First-principles data

Ge on Y's site next to a vacancy of O in cubic Y2O3 [Ia-3] (charge +1, on the Y site with 6 O at 2.25 to 2.33 Å) was studied in r2SCAN (remark: such values missed their lab check), where its initial-state chemical shift of the oxygen 1s binding energy for one atom 2.5 Å from the centre of the defect, referenced to the perfect lattice equals 0.73 eV, its initial-state chemical shift of the oxygen 1s binding energy for one atom 2.6 Å from the centre of the defect, referenced to the perfect lattice equals 0.75 eV, its initial-state ΔE_B(O 1s) w.r.t. perfect crystal (avg. of 2 atoms at r = 2.8 Å from defect center, lower-valued of 2 site types at this r) equals -0.17 eV, its initial-state O 1s core-level binding energy shift relative to the pristine crystal for an atom 2.8 Å from the defect center (higher value of 2 inequivalent site types at that distance) equals 0.75 eV, its initial-state chemical shift of the oxygen 1s binding energy for one atom 3.3 Å from the centre of the defect, referenced to the perfect lattice equals 0.41 eV and its initial-state chemical shift of the O 1s binding energy with respect to the defect-free host, averaged over 2 atoms located 3.4 Å from the center of the defect equals 0.52 eV. Within r2SCAN, the complex formed by a Ta atom occupying a Hf lattice site and a Si atom occupying a Hf lattice site (Ta(Hf)–Si(Hf)) in ferroelectric orthorhombic hafnium oxide (charge +1, C1 symmetry, local vibrational mode: the 3rd highest of 3) (remark: its lab check passed, but had no case like this; the structure may be metastable in r2SCAN; may lie within the host's longitudinal optical band) is found to have a ²⁸Si→³⁰Si isotope shift of the harmonic frequency for the defect's Si atom of -8.2 cm-1. A Zn atom (bonded to 4 O; 2.78 Å from the defect) at interstitial H (charge -1; as a hydroxyl; nearest metals Zn at 2.5 Å, Zn at 2.7 Å, Zn at 2.8 Å, Zn at 2.8 Å and Ga at 3.0 Å) in amorphous In-Ga-Zn oxide (In:Ga:Zn = 1:1:4) was studied in r2SCAN (remark: not checked against measurements; a learned potential made the glass; metals trap two of the electrons, and in HSE06 such forms are almost never as stable as charge +1; without the cell's charged background, about 0.2 eV higher per unit of positive charge; with the core hole its sign may differ), where its initial-state zinc 1s core-electron binding energy minus its mean value in the film without defects equals -0.09 eV and its initial-state Zn 1s core-level binding energy shift relative to the same atom in the defect-free structure equals 0.10 eV. A Zn atom (neighbours O at 1.90, 2.03, 2.04 and 2.05 Å; nearest metal Zn at 2.79 Å; 3.89 Å from the defect) at interstitial H (charge +1; as a hydroxyl; nearest metals Ga at 2.4 Å, Zn at 2.6 Å, Ga at 3.2 Å, Zn at 3.4 Å and Zn at 3.6 Å) in amorphous Ga-Zn oxide (Ga:Zn = 1:1) was studied in HSE06 on r2SCAN geometries (remark: such values missed their lab check; a learned potential made the glass; includes a lasting rearrangement of the glass; the sign means little, as η is near 1), where its C_Q (e²qQ/h) of ⁶⁷Zn equals -26.0 MHz and its asymmetry η_Q of the quadrupole coupling tensor equals 0.88. Within r2SCAN, a Ga atom (bonded to 4 O; 3.91 Å from the defect) at an O vacancy holding one H (charge +1; as H on metal; the missing O was bonded to 2 Ga and 2 Zn; nearest metals Zn at 1.9 Å, Ga at 1.9 Å, Zn at 2.4 Å, Ga at 2.4 Å and Zn at 3.4 Å) in a-GaZnO (Ga:Zn = 2:1) (remark: such values missed their lab check; a learned potential made the glass) is found to have a ⁷¹Ga C_Q of 23.6 MHz and an asymmetry η_Q of the quadrupole coupling tensor of 0.17. Within DD-PBE0 on HSE06 geometries, the complex formed by a Ge atom occupying a La lattice site and a F atom occupying an O lattice site (Ge(La)–F(O)) in hexagonal lanthanum oxide (charge -1, spin 1/2, on the O site with 4 La at a mean 2.39 Å, about C1 symmetry, nucleus: Ge with 2 O at 1.93 to 1.99 Å and 1 La at 3.24 Å, part of the defect and with the most spin) (remark: this charge is never the stable one; the sign means little, as η is near 1) is found to have a ⁷³Ge NQCC (eQV_zz/h) of 48.6 MHz. Within HSE06 on r2SCAN geometries, a Zn atom (bonded to 4 O and 1 H; to 4 O without the defect; 1.88 Å from the defect) at an O vacancy with one H 3.9 Å away (charge -1; as H on metal; the missing O was bonded to 1 In and 3 Zn; the metals nearest to the vacant site are Zn at 1.5 Å, Zn at 1.7 Å, Zn at 1.8 Å, Zn at 2.6 Å and Zn at 2.9 Å) in a-InZnO (In:Zn = 1:3) (remark: such values missed their lab check; a learned potential made the glass; metals trap two of the electrons, and in HSE06 such forms are almost never as stable as charge +1) is found to have a C_Q (e²qQ/h) of ⁶⁷Zn of -18.4 MHz. Within r2SCAN, an O atom (bonded to 1 In and 2 Ga; 3.63 Å from the defect) at an O vacancy holding one H (charge -1; as H on metal; the missing O was bonded to 1 In, 1 Ga and 1 Zn; nearest metals Ga at 1.6 Å, In at 1.9 Å, Zn at 1.9 Å, Ga at 3.2 Å and In at 3.5 Å) in amorphous InGaZnO₄ quenched at 3 K/ps (remark: not checked against measurements; a learned potential made the glass; metals trap two of the electrons, and in HSE06 such forms are almost never as stable as charge +1; includes a lasting rearrangement of the glass; without the cell's charged background, about 0.2 eV higher per unit of positive charge; with the core hole its sign may differ) is found to have an initial-state oxygen 1s core-electron binding energy minus its mean value in the film without defects of 0.37 eV and an initial-state O 1s core-level binding energy shift relative to the same atom in the defect-free structure of -0.13 eV. A C atom (in C12H14O3Y; bonded to 3 C and Y; C-C 1.41 to 1.49 Å, C-Y 2.71 Å) of the adsorbed product of the step O-Y(MeCp)2* + O3 → O-Y(MeCp)(MeCpO3)* (earlier: Y(MeCp)3 binds at O-H and loses MeCp as MeCpH) on silanol-terminated SiO₂ (α-cristobalite, (101) face) with 4.9 single ≡Si–OH sites per nm² (areal coverage of 0.61 per square nanometer) was studied in r2SCAN ΔSCF on r2SCAN+rVV10 geometries (remark: its lab check passed, but had no case like this; the product may have lower forms), where its E_B(C 1s) (adsorbate-free surface E_vac = 0, calibrated to one experimental line) equals 290.36 eV. A N atom occupying an O lattice site (N(O)) in tetragonal hafnium silicate [I4₁/amd] (total magnetic moment 2 μB for q = +3 and 1 μB for q = +2, metastable configuration at q = +2) was studied in r2SCAN (remark: one charge is never the lowest (negative U); the same atoms are lower as another defect; the spin is unsure; such energies were too low in their lab check), where its photon energy of vertical emission on electron capture at charge +3, if radiative equals 3.34 eV and its vertical excitation energy from the VBM to the defect level, initial charge state +3 equals 2.65 eV. A Tc atom occupying a Si lattice site (Tc(Si)) in β-silicon nitride (μ_tot(q = +1) = 2 μB, μ_tot(q = 0) = 1 μB) was studied in DD-r2SCAN (remark: such values missed their lab check), where its 0 K emission peak width (FWHM) for capture of a CBM electron by the +1 charge state equals 0.52 eV and its emission linewidth at 0 K for hole capture by the 0 charge state equals 0.52 eV. Within RPBE, a Ga dangling bond (backed by two As and one O) near the interface of Al2O3 on cation-terminated In0.5Ga0.5As(001) (0.5 Å into the In0.5Ga0.5As from interface 2, the lower cation-terminated (001) face of In0.5Ga0.5As against Al2O3, total charge 0, reaction: Ga-F + H2O → Ga-OH + HF) (remark: one path at one site in one model; an end point may not be fully relaxed; more than one step, with one saddle converged; the path dips below its end; not checked against measurements) is found to have a reverse barrier of 0.57 eV. Ir impurity in cubic silver [Fm-3m] was studied in optB86b-vdW on r2SCAN geometries (remark: the same calculation in r2SCAN missed its lab check on differences between solutes), where its equilibrium E_a for diffusion via vacancies, from the ground-state site equals 2.38 eV. Within PBE0-D3(BJ)/SMD//B3LYP-D4, wet-chemical scission of the hafnium silicate model compound SiF₃–OHf(OH)₃ at its Si–O linkage by F⁻ in aqueous medium (1 M etchant, 3 more waters treated explicitly, associative channel) (remark: this method missed its lab check; includes the metal's uptake of water; the metal may hold too few waters; forms with a further bridge, which can be much lower, were left out) is found to have a free energy of adduct intermediate IM3 with respect to the isolated reactants at 25 °C of -41.8 kJ/mol, a ΔG(TS4) vs. separated reactants (Si–O cleavage, 25 °C) of -5.3 kJ/mol and a relative Gibbs energy of the post-reaction complex (25 °C, separated reactants as zero) of -28.4 kJ/mol. Within LAK + defect scattering theory, O at a vacancy of Cu near Cu on Al's site in Cu2Al3 [P-3m1] (replacing one 2d Al atom) (remark: not checked against measurements) is found to have an orientationally averaged specific residual resistivity (dilute limit) of 32.8 μΩ cm per at.%. Co on Al's site in wurtzite AlN [P63mc] (charge -1, spin 3/2, about C3v symmetry, nucleus: Al with 4 N at 1.84 to 1.91 Å, 3.11 Å from the atom with the most spin, mean of 6 alike) was studied in PBEsol on HSE06 geometries (remark: the isotropic part lacks core polarization), where its ²⁷Al Fermi contact coupling A_iso equals 1.86 MHz and its axial part b of the aluminum-27 hyperfine interaction (A∥ = A_iso + 2b) equals 0.53 MHz.